Compound & Symmetry & System & Method & Result \\
\hline
Y5Sb3 & P63/mcm & - & DFT (r2SCAN) & mass per unit volume 6.08 g cm⁻³; decomposition energy (negative if stable) -17 meV per atom; atomisation energy per atom 4.62 eV/atom; density of states at the Fermi energy 0.61 per eV per atom \\
ScVO3 & R-3 & - & r²SCAN+U & shear elastic modulus 82 GPa; modulus of elasticity 216 GPa \\
LiSc2O3 & Cmmm & - & DFT (r2SCAN) & total magnetic moment per atom 0.00 μ_B/atom \\
Mg5SeS4 & I4/mmm & - & the RPA on formation and cohesion (on r²SCAN's orbitals) & atomisation energy per atom within the random phase approximation (RPA) 3.72 eV/atom; compound formation energy from RPA total energies -1.70 eV/atom \\
Ba2HOI & P3m1 & - & r²SCAN+rVV10 & shear elastic modulus 17 GPa; modulus of elasticity 44 GPa \\
CuZn2GaTe4 & I-4 & - & DFT (r2SCAN) & total magnetic moment per atom 0.00 μ_B/atom \\
KAgNi2F6 & P4/mmm & - & r²SCAN+U & ΔE_f -2.26 eV/atom \\
Chevrel phase CeMo6S8 & - & - & r²SCAN+rVV10 & V/N 18.3 Å^3/atom \\
Heusler Ni2ZnGe & - & - & r²SCAN with spin-orbit coupling & signed inversion gap at the r2SCAN level (positive if normal, negative if inverted) -2.70 eV \\
DyMn6GaGe5 & P-6m2 & - & DFT (r2SCAN) & ΔE_f -0.30 eV/atom \\
ZnAl2GeN4 & I-42m & - & DD-RSH-CAM with spin-orbit coupling & calculated E_gap 4.87 eV \\
Al2SnO5 & Pnnm & - & G0W0@r²SCAN & minimum over k of E_c(k) − E_v(k) in r2SCAN-based G0W0 5.56 eV; difference between the direct and fundamental band gaps (G0W0 from r2SCAN) 0.00 eV \\
ZrSb12O20 & I23 & - & hybrid DFT (HSE06) & calculated smallest valence-to-conduction band separation at the same k-point 3.61 eV \\
Ca2PbSnTe4 & P4/mmm & - & hybrid DFT (HSE06) & calculated E_gap 0.78 eV \\
Co3Ni & Pm-3m & - & DFT (r2SCAN) & ΔE_f -0.01 eV/atom \\
CaCo2Ga3(100) slab & Cmcm & - & DFT (r2SCAN) & WF 3.29 eV \\
Zr4N3 & C2/m & compare: mixture & PBEsol against the same mixture relaxed again & ΔE vs. competing-phase mixture (PBEsol) -20 meV per atom \\
MoFe2B4 & Immm & - & DFT (r2SCAN) & total magnetic moment per atom 0.00 μ_B/atom \\
Cs3PSe4 & Pnma & - & DFT (r2SCAN) & total magnetic moment per atom 0.00 μ_B/atom \\
Cu2SiSe3 & Cc & - & hybrid DFT (HSE06) & calculated smallest valence-to-conduction band separation at the same k-point 1.45 eV \\
ScTiVO4 & P4122 & - & r²SCAN+U & ΔE_f -3.11 eV/atom \\
YCo2GaC & Cmcm & - & DFT (r2SCAN) & ΔE_f -0.34 eV/atom \\
ThBN & Cmcm & - & DFT (r2SCAN) & ΔE_f -1.34 eV/atom \\
scheelite-type barium tungsten oxide & I41/a & - & r²SCAN, from the elastic constants & polycrystalline longitudinal sound velocity 3.94 km/s; S-wave velocity V_S of the polycrystalline aggregate 2.04 km/s; Debye temperature θ_D calculated from elastic constants 263 K \\